First-principles data

KTlGeCl₆ (space group F4̄3m, cubic) by LDA+SOC -> bulk modulus K 26 GPa
ScAlSi2O7 (space group C2) by MACE-MPA-0 (machine-learned potential) -> bulk modulus K 167 GPa